Computed values

Lu₃Ga₂Al₃O₁₂ garnet was studied in r2SCANh (remark: without LO-TO splitting), where its highest zone-center phonon frequency equals 868 cm⁻¹.